Calculated properties

HSE06 run on In₂Al₃P₃Sb₂ (space group R3m), (112̄0) surface plane, 6.2 Å film finished: computed smallest direct gap = 0.782 eV
HSEsol run on Ge4S2SeTe (space group R3m), (11-20) surface, 9.8 Å film finished: computed smallest direct gap = 1.489 eV
r²SCAN run on Sc₃InGaN₅ (space group Imm2), (010) surface plane, 4.5 Å film finished: computed smallest direct gap = 1.595 eV
WC run on CsVCl₆ (space group C2/m), (010) surface plane, 6.9 Å film finished: computed smallest direct gap = 0.970 eV